DFT results

C1 Si1 [P3m1], N substituting for C (site 2 of 5), 1 in 20 by DFT-PBE → substitutional energy -0.23 eV
ordered Al2.5Ga0.5N2As [P31m] by DFT-r2SCAN → atomic volume 14.0 A^3/atom
Ti3MoSi4 [Pmmm], neutral Ti vacancy (site 3 of 3), under -1.5% of biaxial strain in the (010) plane (on the ordered crystal's own axes), 32-atom cell, from the pure elements by DFT-r2SCAN → E_form 2.05 eV
4H-GaSe, two-dimensional crystal, 1 layer by revPBE+D3(BJ) → CBM effective mass 0.16 m_0
Al1 In5 P6 [P3m1], neutral P-site vacancy (site 3 of 6), 36-atom cell, from the pure elements by PET-OMat-S (machine-learned potential) → E_form 3.29 eV
S3 Si1 Zn1 [Cc] by MACE-MPA-0 (machine-learned potential) → heat of formation -0.65 eV atom⁻¹
CrB-type ScSi [Cmcm], (001) surface, 12.7 Å film by DFT-PBEsol → density of states N(E) averaged over approximately EF ± 0.2 eV 0.655 states/eV per atom
Ti4Co7Ge6 [Im-3m] by DFT-PBEsol (remark: doubtful) → density of states N(E) averaged over approximately EF ± 0.4 eV 0.590 states/eV per atom
half-Heusler YNiBi, (110) facet, 6.8 Å film by MACE-MPA-0+D3(BJ) (machine-learned potential) → surface formation energy 1.43 J/m²
Sb2 Se2 Sn1 Te2 [R3m], two-dimensional crystal, 1 layer by r²SCAN+rVV10 → energy of cleavage 0.31 J/m²
ordered Si0.5Sn0.5 [Pmm2], (100) facet, 14.9 Å film, hydrogen-capped by DFT-PBE → electron affinity (EA) 3.79 eV
O2 Si1 [I-4], (110) facet, 18.8 Å film by DFT-r2SCAN → ionisation energy 8.43 eV; vs measured: O2 Si1 (amorphous): ionisation energy 9.4 eV